{"formula": "reaction CH3C(CH2)(CH3)NH2* + O* → CH3C(CH)(CH3)NH2* + OH* on the Ru(0001) surface", "xc": "r2SCAN+rVV10//rev-vdW-DF2", "remark": "not checked against measurements", "reaction energy (each species adsorbed separately) [eV]": 0.44}
{"formula": "elementary step CHCHCCCHO* + * → CCCHO* + C2H2* on Mo(321)", "xc": "optB88-vdW//rev-vdW-DF2", "remark": "not checked against measurements", "reaction energy (each species adsorbed separately) [eV]": -0.73}